Simulation summary

Q: What does PET-OMAD-S+D3(BJ) (machine-learned potential) give for Ga2AlPAs2 in I-4m2 (+1.5% uniaxial strain along [100], other dimensions held)?
A: The total energy per atom referenced to zero strain is 2.027 meV atom⁻¹ and the σ (uniaxial, tension positive) is 2.000 GPa.